Compound  Symmetry  Theory  Result
Ti2Pu2O5Se2  I4/mmm, No. 139  r2SCAN  real relative permittivity (n² − k²) at 633 nm 6.2; imaginary part of the dielectric function at 633 nm 2.6
OsLi6N4  P4_2/nmc, No. 137  r2SCAN  electric field gradient Vzz at N 3.11 ×10²¹ V/m²; (Vxx − Vyy)/Vzz at the N site 0.27; magnitude of e²qQ/h at the N site 1.54 MHz; highest-frequency N NQR line 1.26 MHz